{"compound": "HfO6Pb2Zr", "space_group": "Fm-3m", "method": "MACE-MPA-0 (machine-learned potential)", "remark": "without LO-TO splitting", "highest Γ-point phonon frequency [cm⁻¹]": 800}
{"compound": "FeNi8Pt7", "space_group": "Fmmm", "method": "MACE-MPA-0 (machine-learned potential)", "remark": "without LO-TO splitting", "highest Γ-point phonon frequency [cm⁻¹]": 241}
{"compound": "CNbV", "space_group": "P2/m", "method": "PET-OMat-S (machine-learned potential)", "remark": "without LO-TO splitting", "highest Γ-point phonon frequency [cm⁻¹]": 715}
{"compound": "AuInO", "space_group": "P4/mmm", "method": "SevenNet-0 (machine-learned potential)", "remark": "doubtful: it relaxed to a cell whose proportions differ from the given one's by over 8%; without LO-TO splitting", "highest Γ-point phonon frequency [cm⁻¹]": 129}
{"compound": "Cu2H2OS", "space_group": "Pm", "system": "(001)-plane biaxial strain: +1.6%", "method": "PBE", "remark": "without LO-TO splitting", "highest Γ-point phonon frequency [cm⁻¹]": 3609}
{"compound": "Al3O12Y5", "space_group": "P-1", "method": "MACE-MPA-0 (machine-learned potential)", "remark": "without LO-TO splitting", "highest Γ-point phonon frequency [cm⁻¹]": 692}
{"compound": "AsBiK4Zn", "space_group": "R3m", "system": "(10-10)-plane biaxial strain: +1%", "method": "PET-OMAD-S (machine-learned potential)", "remark": "without LO-TO splitting", "highest Γ-point phonon frequency [cm⁻¹]": 298}
{"compound": "rock-salt tantalum monocarbide", "method": "SCAN", "remark": "without LO-TO splitting", "highest Γ-point phonon frequency [cm⁻¹]": 532}